DFT results

Within rev-vdW-DF2//r2SCAN+rVV10, the reaction Ir(acac)3 → IrC5H7O2* + C5H7O2* + C5H7O2* (in which further bonds part too; Ir(acac)3 = tris(acetylacetonato)iridium) on pristine (100) surface of TiN (1.78 nm² supercell) (remark: not checked against measurements; other bonds change too) is found to have a reaction energy (from the separated reactants to the adsorbed products, with the surface annealed) of -4.76 eV.
H2O adsorbed on a full inhibitor layer of CF3COOH (bound by CF3COOH + OH* → C2O2F3* + H2O; 3.4 per nm²) on OH-terminated amorphous SiO2 (4.1 OH nm⁻²) (1.45 nm² supercell) was studied in HSE06-D3(BJ)//r2SCAN+rVV10 (remark: r2SCAN+rVV10 missed its lab check on layers' densities and losses; one patch of a glass that a learned potential made; the slab has a lower form), where its molecular adsorption energy (negative if bound) equals -0.52 eV.